Computed values

DD-PBE0 on HSE06 geometries run on hexagonal GaN, Be–Al defect pair (Be_Ga–Al_Ga), charge 0, spin 1/2, about Cs symmetry, nucleus: Ga with 4 N at 1.93 to 1.95 Å, 1.94 Å from the atom with the most spin, mean of 2 alike finished: ⁶⁹Ga quadrupolar coupling constant CQ = 14.3 MHz, site spin magnetisation (Voronoi-cell integration) = -0.005 electrons